Simulation summary

Ni substituting for Co in CoAuSn6 (space group R-3) (1 in 4) was studied in HSE06, where its density of states within about 0.4 eV of the Fermi level equals 0.334 states/eV per atom.
Within PBEsol, PtPd2Ni4 (space group R3m) is found to have a density of states within about 0.4 eV of the Fermi level of 1.463 states/eV per atom, a spin polarisation near the Fermi level of -59.92 % and a largest spin moment on one atom of 0.820 μB.
Within PBEsol, AuSbTe2 (space group Cmmm) is found to have a density of states within about 0.4 eV of the Fermi level of 0.474 states/eV per atom.
A neutral B interstitial in Ti2PtSi2 (space group P4/mbm) (30-atom cell) was studied in PBEsol, where its density of states within about 0.4 eV of the Fermi level equals 0.537 states/eV per atom.
Within r²SCAN+SOC, Cd substituting for Al in Sc2RuAl3 (space group P63/mmc) (5.56% Cd) (remark: doubtful: the average over energy may be far from the value at the Fermi level itself, and can even change the other way) is found to have a density of states within about 0.4 eV of the Fermi level of 0.580 states/eV per atom.
N substituting for S (site 4 of 4) in Ta2CuS4 (space group P3m1) (1 in 16) was studied in rev-vdW-DF2, where its density of states within about 0.4 eV of the Fermi level equals 0.416 states/eV per atom.
Within r²SCAN+rVV10, BaYCuNiO5 (space group P4mm) is found to have a density of states within about 0.4 eV of the Fermi level of 0.366 states/eV per atom.
Within HSE06, C replacing B (CB) in B2CaInO6 (space group R-3) (site fraction 1/8) is found to have a density of states within about 0.4 eV of the Fermi level of 0.300 states/eV per atom.
Within LDA, CNb6P2 (space group C2/m) is found to have a density of states within about 0.4 eV of the Fermi level of 0.469 states/eV per atom.
Within PBEsol, a neutral missing Si atom (VSi) in Au2MgScSi2 (space group P-6m2) (supercell of 24 atoms) is found to have a density of states within about 0.4 eV of the Fermi level of 0.369 states/eV per atom.
Within r2SCAN, Ag4In5 (space group C2/m) is found to have a density of states within about 0.4 eV of the Fermi level of 0.311 states/eV per atom.
C2MoSiTi2 (space group P3m1) was studied in r²SCAN+SOC, where its density of states within about 0.4 eV of the Fermi level equals 0.393 states/eV per atom.
Ge replacing C (GeC) (next to 4 Sn) in CSi3Sn (space group Imm2) (site fraction 1/10) was studied in SG4, where its density of states within about 0.4 eV of the Fermi level equals 0.131 states/eV per atom.
Zr replacing Ti (ZrTi) in C6Mo3Si2Ti (space group P3m1) (site fraction 1/4) was studied in r²SCAN+SOC, where its density of states within about 0.4 eV of the Fermi level equals 0.386 states/eV per atom.
Al replacing Co (AlCo) in AuCo4Zr (space group F-43m) (site fraction 1/16) was studied in r2SCAN, where its density of states within about 0.4 eV of the Fermi level equals 0.871 states/eV per atom, its spin polarisation near the Fermi level equals -51.64 % and its largest spin moment on one atom equals 1.849 μB.
In replacing Sn (InSn) in AgPdSn4 (space group P4/mmm) (site fraction 1/16) was studied in HSEsol, where its density of states within about 0.4 eV of the Fermi level equals 0.376 states/eV per atom.
Within SCAN, δ-AuSn is found to have a density of states within about 0.4 eV of the Fermi level of 0.325 states/eV per atom.
Within r2SCAN, neutral antisite In on the Pd sublattice (InPd) (site 4 of 5) in InPd12Sb3 (space group P4/mmm) (supercell of 32 atoms) is found to have a density of states within about 0.4 eV of the Fermi level of 0.506 states/eV per atom.
Au3La2Zn6 (space group P31m) was studied in WC, where its density of states within about 0.4 eV of the Fermi level equals 0.593 states/eV per atom.
Within BLYP, a neutral missing Ga atom (VGa) (7-fold site) in Ag2Ga7Sr3 (space group C2/m) (supercell of 36 atoms) is found to have a density of states within about 0.4 eV of the Fermi level of 0.411 states/eV per atom.
Within HSE06, In substituting for Sc in ScTe (space group P63/mmc) (1 in 16) is found to have a density of states within about 0.4 eV of the Fermi level of 0.438 states/eV per atom.
Within r2SCAN, D022 Pd3Ta (space group I4/mmm) is found to have a density of states within about 0.4 eV of the Fermi level of 0.366 states/eV per atom.
Within PBEsol, Ga2MnRh3 (space group P2/m) is found to have a density of states within about 0.4 eV of the Fermi level of 0.372 states/eV per atom, a spin polarisation near the Fermi level of 35.81 % and a largest spin moment on one atom of 3.656 μB.
Cu6O8Sn (space group Fm-3m) was studied in MS-B86bl, where its density of states within about 0.4 eV of the Fermi level equals 0.427 states/eV per atom.